Simulation summary

Compound, Symmetry, Case, Functional, Remark, Specific surface energy [J/m2]
hexagonal MnB4 (manganese tetraboride), #194, (10-12) surface plane, DFT-r2SCAN, -, 2.69
triclinic MoAgOF5, #2, (1-14) surface plane, r²SCAN+rVV10, perhaps lowered by a distortion, 0.23